{"compound": "PbGe2O5", "space_group": "P21/c", "method": "HSE06", "net magnetic moment [μB per atom]": 0.00}
{"compound": "Nd3As4Se3", "space_group": "Pm", "method": "r²SCAN+rVV10", "remark": "4f moments left out", "net magnetic moment [μB per atom]": 0.00}
{"compound": "K2Ba2ZrTiTa2O12", "space_group": "R-3m", "method": "r2SCAN", "net magnetic moment [μB per atom]": 0.00}
{"compound": "B7C4N7", "space_group": "Cc", "method": "r2SCAN", "net magnetic moment [μB per atom]": 0.00}
{"compound": "intermetallic Li9RhPt6Al20", "space_group": "C2/m", "method": "BEEF-vdW", "net magnetic moment [μB per atom]": 0.00}
{"compound": "copper vanadium oxide Cu2VO4", "space_group": "I41/amd", "method": "r2SCAN", "net magnetic moment [μB per atom]": 0.14}
{"compound": "Mg4(CN2)N2", "space_group": "P212121", "method": "HSE06", "net magnetic moment [μB per atom]": 0.00}
{"compound": "hafnium cobalt hydride HfCoH2", "space_group": "Pnma", "method": "r2SCAN", "net magnetic moment [μB per atom]": 0.25}